Calculations on one impact of a neutral 5 eV F atom on fluorinated monoclinic HfO2(-111) with 18.3 × 10¹⁴ F atoms/cm² (incident along the normal, aimed at a point 0.1 Å from the highest Hf atom, on a line that passes 0.54 Å from F 1.8 Å above the top and 0.10 Å from Hf at the top, slab at 0 K, at the moment of the greatest force on the projectile) with r²SCAN molecular dynamics (remark: the total energy wasn't well conserved; one trajectory, not a mean) yield a kinetic energy of the projectile of 1.99 eV.
Calculations on one impact of a neutral 25 eV Ne atom on dimerized Si(100) (2×1) with a single F chemisorbed on every dimer atom (incident along the normal, aimed at a point 0.1 Å from the highest Si atom, on a line that passes 0.59 Å from F 1.5 Å above the top and 0.10 Å from Si at the top, slab at 0 K, depths below the host's highest atom, negative above it) with r²SCAN molecular dynamics (remark: one trajectory, not a mean) yield a kinetic energy of the projectile (at 0.8 fs) of 24.98 eV, a kinetic energy of the projectile (at 5.1 fs) of 24.76 eV, a kinetic energy of the projectile (at 9.3 fs) of 21.48 eV, a kinetic energy of the projectile (at 13.4 fs) of 9.32 eV, a kinetic energy of the projectile (at 15.9 fs) of 6.57 eV and a kinetic energy of the projectile (at 23.6 fs) of 6.41 eV.
Calculations on one impact of a neutral 25 eV H atom on bare (100)-oriented TiN surface (incident along the normal, on a line that passes 1.08 Å from N at the top and 1.12 Å from Ti 0.2 Å below the top, slab at 0 K, depths below the host's highest atom, negative above it) with r²SCAN molecular dynamics (remark: the total energy wasn't well conserved; one trajectory, not a mean; leaves out the loss to the electrons, which may be larger) yield a kinetic energy of the projectile (at 0.1 fs) of 25.49 eV, a kinetic energy of the projectile (at 1 fs) of 25.84 eV, a kinetic energy of the projectile (at 1.9 fs) of 25.89 eV, a kinetic energy of the projectile (at 2.8 fs) of 24.55 eV, a kinetic energy of the projectile (at 3.8 fs) of 20.96 eV and a kinetic energy of the projectile (at 4.8 fs) of 22.88 eV.
Calculations on one impact of a neutral 50 eV Ar atom on bare (100)-oriented MgO surface (incident along the normal, aimed at a point 0.1 Å from the highest atom, which is O, on a line that passes 0.09 Å from O at the top and 0.10 Å from Mg 2.1 Å below the top, slab at 0 K, depths below the host's highest atom, negative above it) with r²SCAN molecular dynamics (remark: one trajectory, not a mean) yield a kinetic energy of the projectile (at 50.7 fs) of 0.55 eV, a kinetic energy of the projectile (at 110.6 fs) of 3.11 eV, a kinetic energy of the projectile (at 141.2 fs) of 4.44 eV, a kinetic energy of the projectile (at 168.6 fs) of 4.80 eV and a kinetic energy of the projectile (at 196.1 fs) of 4.79 eV.
Calculations on one impact of a neutral 35 eV Ar atom on a-SiO2 surface with 4.1 Si-CH3 moieties per nm² (incident along the normal, on a line that passes 0.98 Å from H 1.2 Å above the top and 1.54 Å from H 1.4 Å above the top, slab at 0 K, depths below the host's highest atom, negative above it) with r²SCAN molecular dynamics (remark: the total energy wasn't well conserved; one trajectory, not a mean; a learned potential made the glass) yield a kinetic energy of the projectile (at 36.3 fs) of 14.50 eV, a kinetic energy of the projectile (at 40.5 fs) of 12.90 eV, a kinetic energy of the projectile (at 91.6 fs) of 9.04 eV, a kinetic energy of the projectile (at 221.8 fs) of 1.56 eV, a kinetic energy of the projectile (at 327.3 fs) of 1.38 eV and a kinetic energy of the projectile (at 485.2 fs) of 1.12 eV.